Computed values

intermetallic Ti5Mn4Ag [No. 123] (spin polarization neglected) was studied in r²SCAN, where its mass per unit volume equals 6.79 g cm⁻³, its cohesive energy (E_coh) equals 3.98 eV atom⁻¹ and its total density of states (TDOS) at EF equals 0.957 per eV per atom.
Within HSE, ordered BaZr0.75Ti0.25O3 [No. 123] is found to have a mass per unit volume of 6.20 g cm⁻³ and a signed distance to the hull of all other phases (positive above) of 13 meV per atom.
Within r2SCAN0, Ba24TiSi7O40 [No. 119] is found to have a mass per unit volume of 5.81 g cm⁻³ and a signed distance to the hull of all other phases (positive above) of 2 meV per atom.
Fe3Co4 [I4/mmm] was studied in r²SCAN, where its mass per unit volume equals 8.45 g cm⁻³, its signed distance to the hull of all other phases (positive above) equals -1 meV per atom, its cohesive energy (E_coh) equals 4.89 eV atom⁻¹ and its total density of states (TDOS) at EF equals 0.37 per eV per atom.
Within r²SCAN, spinel MgSc2S4 is found to have a mass per unit volume of 2.66 g cm⁻³, a signed distance to the hull of all other phases (positive above) of -15 meV per atom and a cohesive energy (E_coh) of 5.13 eV atom⁻¹.
Within r²SCAN, LuZr26O54 (lutetium zirconium oxide) [No. 225] is found to have a mass per unit volume of 6.34 g cm⁻³, a signed distance to the hull of all other phases (positive above) of 65 meV per atom, a cohesive energy (E_coh) of 7.42 eV atom⁻¹ and a total density of states (TDOS) at EF of 0.12 per eV per atom.
Fe11O12 (iron oxide) [No. 2] was studied in HSE, where its mass per unit volume equals 5.73 g cm⁻³ and its signed distance to the hull of all other phases (positive above) equals 28 meV per atom.
Within r2SCAN+rVV10, YZnPO [No. 129] is found to have a mass per unit volume of 5.18 g cm⁻³, a signed distance to the hull of all other phases (positive above) of 34 meV per atom and a cohesive energy (E_coh) of 5.19 eV atom⁻¹.
HgBeSe2 [P-4m2] was studied in r2SCAN+rVV10, where its mass per unit volume equals 6.83 g cm⁻³, its signed distance to the hull of all other phases (positive above) equals 81 meV per atom and its cohesive energy (E_coh) equals 3.03 eV atom⁻¹.
intermetallic TiNbIr2 [No. 123] was studied in r²SCAN, where its mass per unit volume equals 14.19 g cm⁻³, its signed distance to the hull of all other phases (positive above) equals -9 meV per atom, its cohesive energy (E_coh) equals 7.14 eV atom⁻¹ and its total density of states (TDOS) at EF equals 0.30 per eV per atom.
YTaRu2 [Fm-3m] was studied in r²SCAN, where its mass per unit volume equals 11.36 g cm⁻³, its signed distance to the hull of all other phases (positive above) equals 87 meV per atom, its cohesive energy (E_coh) equals 6.54 eV atom⁻¹ and its total density of states (TDOS) at EF equals 0.14 per eV per atom.
Within r²SCAN, PdV2O6 (palladium vanadium oxide) [No. 2] is found to have a mass per unit volume of 4.90 g cm⁻³, a signed distance to the hull of all other phases (positive above) of 18 meV per atom and a cohesive energy (E_coh) of 5.43 eV atom⁻¹.
intermetallic YMo2Fe5Co5 [No. 2] was studied in r²SCAN, where its mass per unit volume equals 8.23 g cm⁻³, its signed distance to the hull of all other phases (positive above) equals 181 meV per atom, its cohesive energy (E_coh) equals 4.78 eV atom⁻¹ and its total density of states (TDOS) at EF equals 0.82 per eV per atom.
Within r2SCAN+rVV10, intermetallic Ni4Pt5 [No. 12] is found to have a mass per unit volume of 16.80 g cm⁻³, a signed distance to the hull of all other phases (positive above) of 41 meV per atom, a cohesive energy (E_coh) of 5.67 eV atom⁻¹ and a total density of states (TDOS) at EF of 1.07 per eV per atom.
Within r2SCAN+rVV10, ordered Mg0.5Cd0.5SnSb2 [No. 82] is found to have a mass per unit volume of 5.21 g cm⁻³, a signed distance to the hull of all other phases (positive above) of 14 meV per atom and a cohesive energy (E_coh) of 2.78 eV atom⁻¹.
Ti8O [P-3m1] was studied in r²SCAN, where its mass per unit volume equals 4.68 g cm⁻³, its signed distance to the hull of all other phases (positive above) equals 14 meV per atom, its cohesive energy (E_coh) equals 5.14 eV atom⁻¹ and its total density of states (TDOS) at EF equals 0.64 per eV per atom.